Calculated properties

crystal & space group & theory & volume per atom [Å³/atom] \\
\hline
CuSeS & Pca2$_{1}$ & GGA-PBE & 18.1 \\